Calculated properties

Within r2SCAN+rVV10, monoclinic Br1 Ge2 I5 Sr1 in Cm is found to have a calculated density of 4.548 g/cc, an average nearest-neighbor distance of 2.974 angstrom, an a of 18.23 angstrom, a unit-cell parameter b of 4.353 angstrom, a cell length c of 8.905 angstrom and a cell angle beta (conventional cell) of 101.8 °.
orthorhombic Nb1 Ni4 in Imma was studied in r2SCAN+rVV10, where its formation energy per atom equals -0.17 eV/atom.
monoclinic Pt3 S7 Se1 Sn1 in Cm was studied in r2SCAN+D3(BJ), where its formation energy per atom equals -0.52 eV/atom.
hexagonal Ir2 Ti3 Zn3(101̄0) in P6̄2m (d_slab = 12.0 Å) was studied in HSE06 (remark: doubtful: it includes the strain energy of another functional's geometry), where its surface energy per unit area equals 2.36 J/m2.
Within r2SCAN, hexagonal Cu3 Sn1(112̄0) in P6₃/mmc (d_slab = 11.0 Å) is found to have an average nearest-neighbor distance of 2.517 angstrom, an extent of the slab's atomic coordinates along the surface normal of 9.894 angstrom and a smallest interatomic separation of 2.405 angstrom.
monoclinic O7 P2 Pd2 in C2/c was studied in HSE06, where its a equals 13.13 angstrom, its unit-cell parameter b equals 5.466 angstrom and its cell length c equals 8.025 angstrom.
Within EAM (force field), monoclinic Mo3 W4(001) in C2/m (d_slab = 10.4 Å) is found to have a surface energy per unit area of 3.30 J/m2.
Within BEEF-vdW, tetragonal Ca1 Cd2 Cu9(100) in P4/mbm (d_slab = 12.4 Å) is found to have a DOS near E_F (about ±0.2 eV) of 0.297 states/eV per atom.